First-principles data

| Crystal | Space group | Theory | Magnetization M [μB/atom] | observed |
|---|---|---|---|---|
| Re3B4C | #194 | r2SCAN meta-GGA | 0.00 | - |
| SrAl2O4 | P21 | r2SCAN meta-GGA | 0.00 | - |
| W2MgCa5O12 | #146 | r2SCAN meta-GGA | 0.00 | - |
| ScC2N3Te | Pmma | r2SCAN+rVV10 | 0.00 | - |
| tetragonal spinel Cr2CuO4 | - | HSE06 hybrid DFT | 0.00 | saturation moment per atom = 0.071 μB (tetragonal spinel (c/a < 1), approximate) |
| BeYKSe3 | #63 | r2SCAN+rVV10 | 0.00 | - |
| SnO(SO4) | C2/c | r2SCAN+rVV10 | 0.00 | - |
| NaBCl4 | #88 | r2SCAN meta-GGA | 0.00 | - |
| InLa3S6 | #34 | r2SCAN meta-GGA | 0.00 | - |
| BiTe | Fm-3m | r2SCAN+rVV10 | 0.00 | - |
| PtMnSb | #216 | DFT (PBE) | 1.34 | saturation moment per atom = 1.33 μB (C1_b half-Heusler) |
| defect chalcopyrite Ga2MnSe4 | - | r2SCAN+rVV10 | 0.00 | - |